Crystal & System & Method & Remark & Result \\
\hline
CoSi2(111) (bare, Si-Co-Si termination) & surface Co atom (bonded to 7 Si, and to Se of the adsorbate; 0.5 Å below the adsorbate-free surface's top heavy atom) beside reacted H2Se (split into HSe (on Co and Si) and H (on Co)), coverage 0.91 × 10¹⁴ cm⁻² & r²SCAN on r²SCAN+rVV10 geometries & other products may be lower & ground-state Bader charge of Co -0.82 e; q_Bader(Co) with the core hole (hole charge included) -0.58 e \\
bare Co(0001) surface & surface Co atom (bonded to 9 Co, and to 2 C of the adsorbate; 0.2 Å above the adsorbate-free surface's top heavy atom) beside intact adsorbed acetylacetone (enol), coverage 1.19 × 10¹⁴ cm⁻² & r²SCAN on r²SCAN+rVV10 geometries & - & ground-state Bader charge of Co 0.07 e; q_Bader(Co) with the core hole (hole charge included) -0.03 e; local spin moment ms(Co) in the ground state 1.44 μB; Co local magnetic moment (spin part, with core hole) 0.28 μB \\